Simulation summary

Calculations on diffusion of the interstitial N along the coincidence interface of B20 CoSi(001) with Ti-terminated TiN(111) (6:15 coincidence cell, rotation angle 0°, TiN strained by 1.5% and -2.4%) with DFT (PBEsol) (remark: the same calculation in r2SCAN missed its lab check; an idealized interface; not relaxed in its magnetic state; the interface was relaxed in a higher electronic state) yield a defect segregation energy with respect to bulk CoSi (negative = bound) of -3.71 eV.